Simulation summary

Calculations on Cl:Si0.5Ge0.5(100)-(2×1) with both atoms of every dimer singly Cl-terminated with PBEsol ΔSCF on r2SCAN+rVV10 geometries (remark: one random arrangement of the alloy; a 3p hole stands in for the 3d one) yield a Ge 3d5/2 binding energy (interior line, about 6 Å deep, referenced to the vacuum level, calibrated to one measured line) of 34.96 eV.